Ga₂InAlN₂As₂ [Pm, #6]; HSE06; calculated Eg (direct): 0.587 eV
AuBaGe₃ [I4mm, #107]; r2SCAN; density of electronic states g(E) within roughly 0.2 eV on either side of the Fermi level: 0.230 states/eV per atom
Zr₃Ge₃N₈ [R3̄m, #166]; HSE06; calculated energy gap: 2.29 eV
BeZn3O4 [I-42m], at 5 GPa; PBEsol (remark: without LO-TO splitting); highest optical phonon frequency at Γ: 709 cm^-1
ZrSiO4 [I41/amd], +4.5% biaxial strain in the (110) plane; r2SCAN+D3(BJ); E_strain: 42.53 meV/atom; mean in-plane stress σ∥ (positive = tensile): 13.50 GPa
Rh₂LaSrN₂ [P4̄m2, #115]; vdW-DF-cx (remark: doubtful: it includes the strain energy of another functional's geometry); ΔEf: -0.98 eV per atom
La₂Ba₂O₂Se₂S [C2/m, #12]; r2SCAN+D3(BJ)-ATM (remark: doubtful); harmonic mean of the directional hole effective masses: 1.432 m0
InGa5P5Sb [P3m1], -1.2% biaxial strain in the (0001) plane; optB88-vdW; E_strain: 3.168 meV/atom; mean in-plane stress σ∥ (positive = tensile): -1.848 GPa